Q: What does DFT (LDA) give for Hf0.5Zr0.5O2 with the monoclinic P21/c structure, Bi acceptors on 18.8% of the cation sublattice, O-site vacancies (4.69%) providing charge compensation (stress-free, Hf13Zr13Bi6O61 SQS supercell, one configuration) (remark: not checked against measurements)?
A: The total energy difference with respect to the polar Pca2_1 polymorph is 23.5 meV per formula unit.

Task: estimate the r2SCAN+rVV10 result for Ce-substituted Pbca HfO2 (antipolar orthorhombic), Ce/(all cations) = 37.5% (stress-free, Hf20Ce12O64 SQS supercell, one configuration) (remark: not checked against measurements; the polar phase is strongly distorted).
Answer: total energy difference with respect to the polar Pca2_1 polymorph 1.0 meV per formula unit

Task: estimate the HSE06 on r2SCAN+rVV10 geometries result for Sn-substituted Pbca HfO2 (antipolar orthorhombic), Sn/(all cations) = 25% (stress-free, Hf24Sn8O64 SQS supercell, one configuration) (remark: not checked against measurements).
Answer: total energy difference with respect to the polar Pca2_1 polymorph 2.4 meV per formula unit

Task: estimate the r2SCAN+rVV10 result for the nonpolar orthorhombic Pbcn polymorph of HfO2 at cation fractions of 6.25% In and 6.25% Nb (stress-free, Hf28In2Nb2O64 SQS supercell, one configuration) (remark: not checked against measurements).
Answer: total energy difference with respect to the polar Pca2_1 polymorph 50.4 meV per formula unit

Q: What does DFT (r2SCAN) give for the tetragonal (P42/nmc) phase of ZrO2 doped with Dy on 12.5% of cation sites, with 3.12% of the O sites vacant for charge compensation (stress-free, Zr28Dy4O62 SQS supercell, one configuration) (remark: the same calculation in r2SCAN+rVV10 missed its lab check; a more distorted form of the stress-free polar phase is lower)?
A: The total energy difference with respect to the polar Pca2_1 polymorph is -43.6 meV per formula unit.

Q: What does r2SCAN+rVV10 give for monoclinic (P21/c) ZrO2 with Si on 3.12% of the cation sites (stress-free, one quasi-random Zr31SiO64 cell) (remark: not checked against measurements)?
A: The total energy difference with respect to the polar Pca2_1 polymorph is -31.4 meV per formula unit.

Task: estimate the DFT (LDA) result for monoclinic (P21/c) Hf0.5Zr0.5O2 where Nb occupies 6.25% of the cation sites and N occupies 3.12% of the anion sites (stress-free, Hf15Zr15Nb2O62N2 SQS supercell, one configuration) (remark: not checked against measurements).
Answer: total energy difference with respect to the polar Pca2_1 polymorph -51.8 meV per formula unit

Q: What does DFT (LDA) give for vacancy-compensated Sr-doped Hf0.5Zr0.5O2 in the antipolar Pbca structure, 3.12% Sr on cation sites, 1.56% V_O on O sites (stress-free, Zr16Hf15SrO63 SQS supercell, one configuration) (remark: not checked against measurements)?
A: The total energy difference with respect to the polar Pca2_1 polymorph is -14.4 meV per formula unit.

Task: estimate the DFT-PBEsol result for Ca-doped m-ZrO2 (space group P21/c), 3.12 cat.% Ca, with 1.56% compensating and 1.56% uncompensated vacancies on the O sites (stress-free, Zr31CaO62 SQS supercell, one configuration) (remark: not checked against measurements).
Answer: total energy difference with respect to the polar Pca2_1 polymorph -40.1 meV per formula unit

Task: estimate the HSE06 on r2SCAN+rVV10 geometries result for monoclinic (P21/c) Hf0.5Zr0.5O2 with Gd on 12.5% of the cation sites and Nb on 12.5% of the cation sites (stress-free, one quasi-random Hf12Zr12Gd4Nb4O64 cell) (remark: not checked against measurements).
Answer: total energy difference with respect to the polar Pca2_1 polymorph -37.0 meV per formula unit

Task: estimate the HSE06 on r2SCAN+rVV10 geometries result for non-polar orthorhombic (Pbcn) HfO2 with Ta on 3.12% of the cation sites and N on 1.56% of the anion sites (stress-free, one quasi-random Hf31TaO63N cell) (remark: not checked against measurements).
Answer: total energy difference with respect to the polar Pca2_1 polymorph -8.6 meV per formula unit

Q: What does DFT-PBEsol give for Sr-doped orthorhombic Pbcn HfO2 with 3.12% of cation sites doped and charge-compensating O vacancies on 1.56% of O sites (stress-free, Hf31SrO63 SQS supercell, one configuration) (remark: not checked against measurements)?
A: The total energy difference with respect to the polar Pca2_1 polymorph is 76.5 meV per formula unit.

Task: estimate the DFT-PBEsol result for the tetragonal (P42/nmc) phase of ZrO2 doped with Be on 6.25% of cation sites, with 3.12% of the O sites vacant for charge compensation (stress-free, Zr30Be2O62 SQS supercell, one configuration) (remark: the same calculation in r2SCAN+rVV10 missed its lab check).
Answer: total energy difference with respect to the polar Pca2_1 polymorph -39.3 meV per formula unit

Q: What does HSE06 on r2SCAN+rVV10 geometries give for the tetragonal (P42/nmc) phase of Hf0.5Zr0.5O2 doped with Sc on 18.8% of cation sites, with 4.69% of the O sites vacant for charge compensation (stress-free, Hf13Zr13Sc6O61 SQS supercell, one configuration) (remark: the same calculation in r2SCAN+rVV10 missed its lab check; the polar phase is strongly distorted; a more distorted form of the stress-free polar phase is lower; the tetragonal cell is distorted, and is tetragonal only on average; nearer to cubic than to tetragonal)?
A: The total energy difference with respect to the polar Pca2_1 polymorph is -29.4 meV per formula unit.

Task: estimate the DFT (LDA) result for Ce-doped monoclinic ZrO2 (P21/c) with 6.25% of cation sites substituted (stress-free, Zr30Ce2O64 SQS supercell, one configuration) (remark: not checked against measurements).
Answer: total energy difference with respect to the polar Pca2_1 polymorph -25.1 meV per formula unit

Q: What does DFT (r2SCAN) give for tetragonal (P42/nmc) Hf0.5Zr0.5O2 with Al on 12.5% of the cation sites, Si on 6.25% of the cation sites and compensating vacancies on 3.12% of the O sites (stress-free, one quasi-random Hf13Zr13Al4Si2O62 cell) (remark: the same calculation in r2SCAN+rVV10 missed its lab check; the polar phase is strongly distorted; the tetragonal cell is distorted, and is tetragonal only on average)?
A: The total energy difference with respect to the polar Pca2_1 polymorph is -107.1 meV per formula unit.

Q: What does HSE06 on r2SCAN+rVV10 geometries give for HfO2 with the monoclinic P21/c structure, Nd acceptors on 12.5% of the cation sublattice, O-site vacancies (3.12%) providing charge compensation (stress-free, Hf28Nd4O62 SQS supercell, one configuration) (remark: not checked against measurements; the polar phase is strongly distorted)?
A: The total energy difference with respect to the polar Pca2_1 polymorph is -34.2 meV per formula unit.

Task: estimate the r2SCAN+rVV10 result for tetragonal HfO2:Ti (P42/nmc, Ti at 18.8% of cations) (stress-free, Hf26Ti6O64 SQS supercell, one configuration) (remark: this method missed its lab check; the tetragonal cell is distorted, and is tetragonal only on average).
Answer: total energy difference with respect to the polar Pca2_1 polymorph 29.0 meV per formula unit

Task: estimate the r2SCAN+rVV10 result for HfO2 with the monoclinic P21/c structure, Ni acceptors on 3.12% of the cation sublattice, O-site vacancies (1.56%) providing charge compensation (stress-free, Hf31NiO63 SQS supercell, one configuration) (remark: not checked against measurements).
Answer: total energy difference with respect to the polar Pca2_1 polymorph -39.2 meV per formula unit

Task: estimate the HSE06 on r2SCAN+rVV10 geometries result for HfO2 in the antipolar Pbca phase with Ca substituting on 3.12% of cation sites and O-site vacancies on 1.56% (compensating) plus 1.56% (uncompensated) of O sites (stress-free, Hf31CaO62 SQS supercell, one configuration) (remark: not checked against measurements).
Answer: total energy difference with respect to the polar Pca2_1 polymorph -9.9 meV per formula unit

Task: estimate the DFT (r2SCAN) result for Al,Ti-codoped m-HfO2 (P21/c), 6.25% Al and 3.12% Ti per cation site, compensating V_O on 1.56% of O sites (stress-free, Hf29Al2TiO63 SQS supercell, one configuration) (remark: not checked against measurements).
Answer: total energy difference with respect to the polar Pca2_1 polymorph -54.0 meV per formula unit

Task: estimate the DFT (LDA) result for tetragonal Hf0.5Zr0.5O2 (P42/nmc) with cation sites 3.12% occupied by Ge and O sites 3.12% vacant, uncompensated (stress-free, Zr16Hf15GeO62 SQS supercell, one configuration) (remark: the same calculation in r2SCAN+rVV10 missed its lab check).
Answer: total energy difference with respect to the polar Pca2_1 polymorph 9.6 meV per formula unit

Task: estimate the DFT (LDA) result for ZrO2 with the monoclinic P21/c structure, Er acceptors on 6.25% of the cation sublattice, O-site vacancies (1.56%) providing charge compensation (stress-free, Zr30Er2O63 SQS supercell, one configuration) (remark: not checked against measurements).
Answer: total energy difference with respect to the polar Pca2_1 polymorph -30.5 meV per formula unit

Q: What does DFT (r2SCAN) give for P42/nmc-phase Hf0.5Zr0.5O2 with 6.25% Sc cation substitution, charge-compensated by vacancies on 1.56% of O sites, plus uncompensated vacancies on another 3.12% of O sites (stress-free, Hf15Zr15Sc2O61 SQS supercell, one configuration) (remark: the same calculation in r2SCAN+rVV10 missed its lab check)?
A: The total energy difference with respect to the polar Pca2_1 polymorph is 21.3 meV per formula unit.